First-principles data

| crystal | space group | method | shortest distance from Mo to its first shell of neighbours [Å] | longest distance from Mo to its first shell of neighbours [Å] |
|---|---|---|---|---|
| monoclinic molybdenum ditelluride | - | PBE+D3(BJ) | 2.700 | 2.885 |
| ordered Mo0.5W0.5Te2 | C2/m, monoclinic | rVV10 | 2.765 | 2.770 |
| MoSi4Ti2W | Pm, monoclinic | GGA-PBE | 2.548 | 2.612 |
| Mo3Se3Te5Zr | Pm, monoclinic | PBE+D3(BJ) | 2.511 | 2.975 |
| MoS2Se2W | Pm, monoclinic | PBE+D3(BJ) | 2.401 | 2.531 |
| ordered W0.5Mo0.5Si2 | C2/m, monoclinic | GGA-PBEsol | 2.603 | 2.619 |
| Mo7Ag | C2/m | GGA-PBEsol | 2.644 | 3.224 |
| Mo2P4TaW | Cm, monoclinic | GGA-PBE | 2.458 | 2.509 |